First-principles data

We ran GGA-PBEsol on VCrN2 in Pmm2 (on the lattice of NbCrN2) and found that its net spin moment is 0.1 μB per atom.
We ran r²SCAN on Cd3Zn2O5 in R-3m, No. 166 (uniaxially strained by +1% along [0001]) and found that its volume per atom is 12 Å^3/atom.